[r²SCAN+U] HoCoB5O10 [P21/c] (remark: 4f moments left out): normalized volume derivative of the magnetic moment, (V/M)(dM/dV) = -0.01, K = 162 GPa
[r²SCAN+rVV10] Mn1 Sb1 Te1 [P21/c]: μ_Mn = 4.07 μB, μ_Sb = -0.14 μB
[r²SCAN+rVV10] C6H8AgIN2 [P-1]: C45 = 0.7 GPa, C46 = 1.2 GPa, C56 = 1.0 GPa
[r²SCAN] intermetallic ScMg2In [Amm2]: cell volume per atom = 22 A^3/atom